r2SCAN run on Mo [Im-3m], (110) surface, 15.6 Å film finished: average DOS within approximately ±0.2 eV of the Fermi level = 0.709 states/eV per atom
PBEsol run on fcc titanium finished: average DOS within approximately ±0.2 eV of the Fermi level = 1.647 states/eV per atom, mean Fermi speed = 3.559 10⁵ m/s